First-principles data

CaSnB in P-6m2, No. 187 / r²SCAN / perceptual lightness L*: 60 / a* (CIELAB colour): 6 / b*: -16 / colour coordinate C* (CIELAB): 17
Ti<sub>3</sub>In in Pm-3m, No. 221 / r²SCAN / g(E<sub>F</sub>): 0.58 per eV per atom